r²SCAN+rVV10 gives Bi₂Ba₅P (001) (space group C2/c, monoclinic) (terminated by a half-occupied layer of Ba over Ba and BaBi) a mean surface energy of 0.54 J/m² and a mean tensile surface stress averaged over directions of 0.3 N/m.

HSE gives an Ir monovacancy in IrSbP (space group P2₁/c, monoclinic) (remark: further charges may be stable) a transition level above valence band (0/-1) of 0.70 eV, a transition level below conduction band (0/-1) of 0.76 eV, a transition level above valence band (-1/-2) of 0.86 eV and a transition level below conduction band (-1/-2) of 0.60 eV.

HSE predicts that Ga₂GeSe (110) (space group I-42d, tetragonal) (terminated by Ga over GeSe, from the bulk band edges) has an electron affinity of 4.05 eV.

r²SCAN+rVV10 predicts that AsO₂ (001) (space group Pnma, orthorhombic) (terminated by 2 O (out of AsO₂) over As, As (out of AsO₂), 2 O, 2 O, AsO₂, As, As and AsO₂, from the bulk band edges) has an ionization potential of 7.79 eV.

r²SCAN+rVV10 with HSE06 band edges gives Mg incorporated on the Pr sublattice in ErPrH₂Cl₄ (space group P-6m2, hexagonal) (in equilibrium with the phases into which the crystal would decompose) (remark: further charges may be stable) a formation energy with Fermi level at valence band top (charge +1) of 1.09 eV and a formation energy with Fermi level at valence band top (charge -1) of 5.02 eV.

r²SCAN+rVV10 gives the (001) surface of Mg2TeS (space group I-42d) (ending in half a plane of Mg over TeS, from the bulk band edges) an electron affinity of 3.37 eV.

r²SCAN gives Zr in dilute solid solution in Heusler MnCo₂Si (remark: it replaces Mn; with a chemical potential of -1.0 eV for the replaced atom) a heat of solution from its element of -0.58 eV.

r²SCAN gives IrTiSi (001) (space group Pnma, orthorhombic) (terminated by Ti over Si) a work function of 3.98 eV.

r²SCAN predicts that Cd₂Ge₂AsP₃ (001) (space group C2, monoclinic) (terminated by a half-occupied layer of As over Cd, from the bulk band edges) has an electron affinity of 3.76 eV.

r²SCAN gives Ru migration by the interstitial mechanism in AlAs (zinc-blende, charge +2) (remark: At the highest saddle the closed shell isn't the lowest electronic state; If the spin changes on the way, to 2 unpaired electrons, the barrier in r2SCAN in the smaller cell could be as low as 2.23 eV; If the spin changes on the way, to 4 unpaired electrons, the barrier in r2SCAN could be as low as 2.14 eV; If the spin changes on the way, to 4 unpaired electrons, the barrier in HSE06 could be as low as 2.14 eV) a migration barrier (in all three dimensions) of 2.38 eV.

HSE predicts that H at an interstitial site in Mo₅Bi₁₄O₃₆ (space group C2, monoclinic) (remark: further charges may be stable) has a transition level above valence band (+1/0) of 2.80 eV, a transition level below conduction band (+1/0) of 0.84 eV, a transition level above valence band (0/-1) of 3.17 eV and a transition level below conduction band (0/-1) of 0.46 eV.

DD-RSH-CAM predicts that H at an interstitial site in Cd₄TeSe₃ (space group P-43m, cubic) has a transition level above valence band (+1/-1) of 1.68 eV and a transition level below conduction band (+1/-1) of 0.16 eV.